Calculated properties

vdW-DF run on T′-La2CuO4 in I4/mmm, Mg substituting for Cu, 1 in 5 (remark: doubtful: it includes the strain energy of another functional's geometry) finished: substitution energy = -3.55 eV
HSE06 run on SrMgPt2Zn in I-4m2, La substituting for Sr, 1 in 5 finished: substitution energy = -0.83 eV
HSE06 run on Pt in #139, substitutional yttrium atom (YPt), 1 in 36 finished: substitution energy = -4.25 eV
HSE06 run on ordered ZnS0.25Se0.25Te0.5 in #160, antimony replacing zinc (SbZn) (next to 3 S and 1 Te), 1 in 16 (remark: doubtful: it includes the strain energy of another functional's geometry) finished: substitution energy = 2.72 eV
PET-OMat-S (machine-learned potential) run on In5GaAs3Sb3 in #25, silicon replacing indium (SiIn) (site 5 of 5), 1 in 10 finished: substitution energy = 0.88 eV
vdW-DF2 run on GaGeSb in P-3m1, Si substituting for Ge, 1 in 8 finished: substitution energy = 0.35 eV
TPSS run on Pb6S4SeTe in #8, bromine replacing sulfur (BrS) (site 4 of 4), 1 in 12 (remark: doubtful: it includes the strain energy of another functional's geometry) finished: substitution energy = -0.02 eV
PBEsol run on chalcopyrite CdSiAs2 in #122, niobium replacing cadmium (NbCd), 1 in 10 finished: substitution energy = 2.05 eV
r²SCAN+rVV10 run on CrMnIrSi (chromium manganese iridium silicide) in #216, arsenic replacing silicon (AsSi), 1 in 8 finished: substitution energy = 1.50 eV
r²SCAN+rVV10+SOC run on In2GaAs2Sb in I-4m2, Hf substituting for In, 1 in 10 (remark: doubtful: it includes the strain energy of another functional's geometry) finished: substitution energy = 0.84 eV
PET-OMat-S (machine-learned potential) run on Ti4PdS8 (titanium palladium sulfide) in #12, bromine replacing sulfur (BrS) (site 1 of 3), 1 in 16 finished: substitution energy = -0.05 eV
PBEsol run on Ga2Al4AsSb5 in #156, magnesium replacing aluminum (MgAl) (site 2 of 4), 1 in 16 finished: substitution energy = 0.35 eV
r²SCAN+SOC run on CoAl2 intermetallic in #123, cadmium replacing aluminum (CdAl), 1 in 16 (remark: doubtful: it includes the strain energy of another functional's geometry) finished: substitution energy = 1.18 eV
PET-OMat-S (machine-learned potential) run on Cs2RbNbOF5 in #107, tantalum replacing niobium (TaNb), 1 in 4 finished: substitution energy = -0.29 eV
PBEsol run on Ti2Mo3Si4 (titanium molybdenum silicide) in #14, aluminum replacing silicon (AlSi) (next to 4 Mo, 1 Si and 4 Ti), 1 in 16 finished: substitution energy = 0.85 eV
PET-OMat-S (machine-learned potential) run on Cd2Hg2SSe3 in Pm, Te substituting for Se (site 1 of 3), 1 in 12 finished: substitution energy = 0.23 eV
PBEsol run on Sn3Te2S2 in P-1, Bi substituting for Te, 1 in 10 finished: substitution energy = 0.64 eV
PBEsol run on Pd5Cu3 in Cmmm, Ag substituting for Cu (next to 2 Cu and 10 Pd), 1 in 12 finished: substitution energy = 0.30 eV
PET-OMat-S (machine-learned potential) run on MoIrCo3Ni3 intermetallic in #115, aluminum replacing nickel (AlNi) (next to 4 Co, 4 Ir and 4 Ni), 1 in 12 finished: substitution energy = -1.45 eV
PBEsol run on Hg2ZnTe3 (mercury zinc telluride) in #156, lithium replacing mercury (LiHg) (site 1 of 2), 1 in 8 finished: substitution energy = -0.88 eV
r²SCAN+rVV10 run on TiNbMo2 intermetallic in #123, lead replacing molybdenum (PbMo), 1 in 16 (remark: doubtful) finished: substitution energy = 0.04 eV
LDA run on chalcopyrite ZnSnAs2, nickel replacing zinc (NiZn), 1 in 8 (remark: doubtful: it includes the strain energy of another functional's geometry) finished: substitution energy = 0.95 eV
OFR2 run on V2AlC MAX phase, germanium replacing carbon (Ge_C), 1 in 8 (remark: doubtful: it includes the strain energy of another functional's geometry) finished: substitution energy = 5.10 eV
MACE-MPA-0 (machine-learned potential) run on Mg5Zn2In intermetallic in #69, cadmium replacing indium (CdIn), 1 in 4 (remark: doubtful) finished: substitution energy = 0.03 eV
r²SCAN run on AuAl intermetallic in #140, nickel replacing aluminum (NiAl), 1 in 16 finished: substitution energy = 1.40 eV
WC run on AgAlS2 in P3m1, Hg substituting for Al, 1 in 9 (remark: doubtful: it includes the strain energy of another functional's geometry) finished: substitution energy = 3.61 eV
HSE06 run on K2LiSb in Cmcm, Zn substituting for Li, 1 in 8 (remark: doubtful) finished: substitution energy = 1.21 eV
SevenNet-l3i5+D3(BJ) (machine-learned potential) run on hexagonal LiO, germanium replacing oxygen (GeO), 1 in 16 finished: substitution energy = -1.48 eV
HSE06 run on BiTeO4 in #1, selenium replacing tellurium (SeTe) (3-fold site), 1 in 8 finished: substitution energy = 0.94 eV
PET-OMat-S (machine-learned potential) run on Ga3N2As in #186, manganese replacing gallium (MnGa) (next to 4 N), 1 in 24 finished: substitution energy = 0.31 eV
r²SCAN+rVV10 run on Mn3Si (manganese silicide) in #225, lithium replacing silicon (LiSi), 1 in 8 (remark: doubtful: the cells may be in different spin or electronic states, so their differences needn't come from the stated change) finished: substitution energy = 5.56 eV
PET-OMat-S (machine-learned potential) run on SrScPt2In intermetallic in #119, tungsten replacing scandium (WSc), 1 in 5 finished: substitution energy = 3.33 eV